r2SCAN+rVV10 gives monoclinic (P21/c) HfO2 with Se on 6.25% of the anion sites (stress-free, Hf32O60Se4 cell) an average bond length lav of Se of 2.690 Å.